First-principles data

According to r²SCAN, InAuZn3O5 [P3m1] has a first-step mass loss due to Zn release of 11.1 %.